{"compound": "trigonal Al2LuScO6", "space_group": "P-3m1, No. 164", "method": "HSE06", "calculated lowest direct band-gap energy E_dir [eV]": 5.926}
{"compound": "cubic perovskite PbCsF3", "system": "-0.75% uniaxial deformation along [001]", "method": "HSE06", "calculated lowest direct band-gap energy E_dir [eV]": 3.664}
{"compound": "PtSnSe2S2", "system": "2D sheet", "method": "HSE06@PBE", "calculated lowest direct band-gap energy E_dir [eV]": 1.863}
{"compound": "orthorhombic Al2O3", "space_group": "Pna2_1, No. 33", "system": "strained +4.5% in shear between [001] and [010]", "method": "HSE06@PBE", "calculated lowest direct band-gap energy E_dir [eV]": 6.688, "measured": "unstrained Al2O3 (α (sapphire), R-3c): band gap 8.8 eV"}
{"compound": "ordered W0.75Mo0.25Te2", "system": "2D sheet", "method": "PW91", "calculated lowest direct band-gap energy E_dir [eV]": 1.052}
{"compound": "tetragonal InLiO2", "system": "at a pressure of 5 GPa", "method": "HSE06@PBE", "calculated lowest direct band-gap energy E_dir [eV]": 4.287}
{"compound": "Al2ZnO4 spinel", "method": "r2SCAN", "calculated lowest direct band-gap energy E_dir [eV]": 4.739}
{"compound": "cubic In2O3", "space_group": "Ia-3, No. 206", "system": "constrained to the Gd2O3 lattice", "method": "PBEsol", "calculated lowest direct band-gap energy E_dir [eV]": 0.313, "measured": "unstrained In2O3 (cubic, Ia-3): band gap 2.8 eV"}